First-principles data

crystal	space group	theory	remark	energy of mixing from Nb2SbO7F and Ta2SbO7F in the Cmmm structure [meV/atom]
TaNbSbO7F	Amm2	SevenNet-0+D3(BJ) (machine-learned potential)	doubtful: the cell and its end members may not have kept one structure	-0.035